At the GGA-PBEsol level, tetragonal BaSrSO in I-4m2 shows a volume per atom of 24 Å^3/atom.